First-principles data

* BaSbO(BO3) (space group Pnma): r²SCAN theoretical energy band gap 4.08 eV
* rhombohedral CsGeCl3 (space group R3m): r2SCAN+rVV10 theoretical energy band gap 1.99 eV
* Bi5CuS8 (space group C2): r²SCAN theoretical energy band gap 0.27 eV
* FeRuO4 (space group P21/c): r2SCAN+U theoretical energy band gap 0.40 eV
* SrAu2F8 (space group I422): r²SCAN theoretical energy band gap 2.74 eV
* Na2Er2B2TeO10 (space group P21/c): r²SCAN (remark: 4f levels left out) theoretical energy band gap 3.92 eV
* LiCoF4 (space group P21/c): r2SCAN+U theoretical energy band gap 2.78 eV
* PdGeSe3 (space group C2/m): r2SCAN+rVV10 theoretical energy band gap 0.96 eV
* Ba4Nb2O9 (space group P-3m1): r²SCAN theoretical energy band gap 3.49 eV
* Li3AsO4 (space group Pmn21): r²SCAN theoretical energy band gap 5.24 eV
* pyrite-type PdAs2: r²SCAN theoretical energy band gap 0.00 eV
* Y4CuO7 (space group C2/m): r²SCAN theoretical energy band gap 1.33 eV
* cryolite-type Na3GaF6: r²SCAN theoretical energy band gap 7.16 eV
* α-SrCN2: r²SCAN theoretical energy band gap 4.01 eV
* Sr3P4O13 (space group P-1): r²SCAN theoretical energy band gap 6.14 eV
* ZnPdPt2O6 (space group Cmmm): r²SCAN theoretical energy band gap 1.00 eV